First-principles data

- BaCaZr2O6 (P4/mmm): GGA-PBE formation energy -3.2 eV atom⁻¹
- CoAlCu$_{2}$ (P4mm, No. 99): RPBE (remark: doubtful: it includes the strain energy of another functional's geometry) formation energy -0.1 eV atom⁻¹
- Ba$_{3}$SiO (Pm$\bar{3}$m, No. 221): GGA-PBE formation energy -1.1 eV atom⁻¹
- SbB$_{7}$P$_{8}$ (P$\bar{6}$m2, No. 187): LDA (remark: doubtful: it includes the strain energy of another functional's geometry) formation energy 0.4 eV atom⁻¹
- RuAg$_{2}$ (Fm$\bar{3}$m, No. 225): PET-OMat-S (machine-learned potential) formation energy 1.1 eV atom⁻¹
- ZrTiN$_{2}$O (Cm, No. 8): GGA-PBE (remark: doubtful: it includes the strain energy of another functional's geometry) formation energy -1.9 eV atom⁻¹
- ordered Cd$_{0.5}$Hg$_{0.5}$S (P4/mmm, No. 123): PET-MAD-S 1.6 (machine-learned potential) formation energy -0.4 eV atom⁻¹
- rock-salt NbC (Fm-3m): LDA formation energy -0.6 eV atom⁻¹ [expt.: formation enthalpy = -134.9 kJ/mol (298 K)]
- PtAu (Fd$\bar{3}$m, No. 227): rSCAN (remark: doubtful: it includes the strain energy of another functional's geometry) formation energy 0.0 eV atom⁻¹
- NiCo$_{3}$Si$_{8}$ (Cmmm, No. 65): PET-OMat-S (machine-learned potential) formation energy -0.4 eV atom⁻¹
- SrAl$_{2}$HfO$_{6}$ (P4/mmm, No. 123): GGA-PBE (remark: doubtful: it includes the strain energy of another functional's geometry) formation energy -2.9 eV atom⁻¹
- Ti$_{4}$W$_{3}$IrSi$_{8}$ (Pm, No. 6): GGA-PBEsol formation energy -0.5 eV atom⁻¹
- K$_{2}$AuAsCl$_{6}$ (Fm$\bar{3}$m, No. 225): PET-MAD-S 1.6 (machine-learned potential) formation energy -1.2 eV atom⁻¹
- ordered SnS$_{0.25}$Te$_{1.75}$ (P3m1, No. 156): rev-vdW-DF2 formation energy -0.1 eV atom⁻¹
- Mg$_{5}$S$_{3}$SeTe (Imm2, No. 44): GGA-PBE formation energy -1.2 eV atom⁻¹
- AlTaO$_{4}$ (P$\bar{4}$m2, No. 115): r2SCAN+D3(BJ) formation energy -3.0 eV atom⁻¹